Simulation summary

[r2SCAN] monoclinic TiRuO₄ in P2₁/c, (001) slab, 7.3 Å thin film: calculated band gap = 0.0 eV
[HSE06] Fe₂Ge, (101̄0) slab, about 11 Å thick, with platinum in place of the outermost iron (remark: doubtful): E_vac − EF = 4.9 eV
[PET-OMat-S (machine-learned potential)] La6In2N in Fm-3m: polycrystalline longitudinal sound velocity = 3.156 km/s, transverse acoustic velocity vT in polycrystalline form = 1.719 km/s, Debye temperature ΘD from the average sound velocity = 183.1 K
[r2SCAN] hexagonal PtAu in P6₃/mmc, (101̄0) slab, 7.3 Å thin film (remark: doubtful): density of states N(E) averaged over approximately EF ± 0.4 eV = 0.798 states/eV per atom
[HSE06] tetragonal Pt₃Al in P4/mbm, Pt-site Na (site 3 of 3), 1/24 substitution: density of states N(E) averaged over approximately EF ± 0.4 eV = 0.374 states/eV per atom
[PET-OMat-S (machine-learned potential)] tetragonal In₄PAs₂Sb in P4̄2m, neutral antisite In on the P sublattice, 32-atom cell, chemical potentials of the pure elements: energy of formation = 1.5 eV
[rVV10] BaRh2F12 in P-1, sheet, 1 layer: cleaving energy = 0.3 J m⁻²
[PBEsol] rhombohedral Ag₄Cu₃Al in R3m, Ag-site Pd (site 1 of 4), 1/16 substitution: substitutional energy = -0.4 eV
[WC] rhombohedral Al₃PO₇ in R3m, neutral H interstitial defect, 33-atom cell, chemical potentials of the pure elements (remark: doubtful: it includes the strain energy of another functional's geometry): energy of formation = 4.0 eV
[r2SCAN+rVV10] MnGe2 in I4/mcm: density of states N(E) averaged over approximately EF ± 0.2 eV = 0.421 states/eV per atom, spin polarization near the Fermi level = -19.80 %, largest single-site spin moment (m_max) = 2.445 μB
[DD-RSH-CAM] rhombohedral Ba₂LaTaO₆ in R3̄, Ta-site Sr, 1/4 substitution: net μ_spin per cell = 3 μB, largest single-site spin moment (m_max) = 0.504 μB
[PBEsol] monoclinic GdO₂ in C2/m: heat of formation = -3.0 eV/atom
[MACE-MPA-0+D3(BJ) (machine-learned potential)] monoclinic Bi₃SbSe₄Cl₄ in Cm: bulk modulus = 17 GPa
[HSE06] Ga2AlInAs3Sb in Cm: calculated band gap = 0.8 eV
[r2SCAN] monoclinic CaWO₄ in C2/c, W-site Zn, 1/4 substitution: calculated energy separation between the highest filled and lowest empty states = 1.342 eV
[HSE06] Ni5Cu3In4 in P3m1, Sn substituting for In (next to 3 Cu, 3 In and 8 Ni), 1 in 12: density of states N(E) averaged over approximately EF ± 0.4 eV = 0.361 states/eV per atom